Task: estimate the r²SCAN+rVV10 result for the Sr4OCl6(21-30) surface (#186) (Cl termination above Cl (out of SrOCl), Cl, half a plane of Sr, Sr, 2 Cl, half a plane of Sr, SrO (out of SrOCl) and Cl, from the bulk band edges).
Answer: ionization energy 6.64 eV

Q: What does r²SCAN+rVV10 give for the CuInTeS(0 1 0) surface (#9) (Cu termination above S, from the bulk band edges)?
A: The ionization energy is 5.12 eV.

Task: estimate the HSE06 result for the MgGa2GeN4(1 1 0) surface (#121) (MgGeN2 termination above N, from the bulk band edges).
Answer: ionization energy 6.03 eV

Task: estimate the r2SCAN result for the gamma-Mg2GeO4(1 0 0) surface (half a plane of Mg2O4 termination above Ge, from the bulk band edges).
Answer: ionization energy 9.16 eV